Calculated properties

bare α-quartz SiO2(0001), closed by siloxane bridges, Al atom (bonded to 2 C and Cl, and to O of the surface) of intact adsorbed AlMe2Cl, coverage 0.70 per nm²
functional: PBEsol ΔSCF on r2SCAN+rVV10 geometries
remark: its lab check passed, but had no case like this; its calibration, in a metal, may not carry over
BE(Al 2p3/2) relative to E_vac of the surface prior to adsorption (single-line experimental calibration): 78.89 eV